Calculated properties

We ran ωB97X-D3(BJ) on gaseous WSF⁻ (triplet, anion of: fluorosulfidotungsten) (remark: a ground state's spin is unsure) and found that its harmonic wavenumber (mode 1 of 4 in ascending order) is 32 cm-1, its harmonic wavenumber (mode 2 of 4 in ascending order) is 36 cm-1, its harmonic wavenumber (mode 3 of 4 in ascending order) is 527 cm-1 and its harmonic wavenumber (mode 4 of 4 in ascending order) is 574 cm-1. We ran r2SCAN+rVV10 on a loss peak (mostly the Si-H stretch of SiH bonded to Ge and two Si) in the infrared difference spectrum (after less before, reacting groups only, field normal to the surface, 20 cm-1 line width) of the step SiH4(g) → SiH3* + H* (at two bonded surface atoms (bare Ge and bare Ge)) on otherwise H-passivated (110) surface of Si (1.3 nm² surface cell) (remark: the product may have lower forms) and found that its harmonic wavenumber is 2128 cm-1.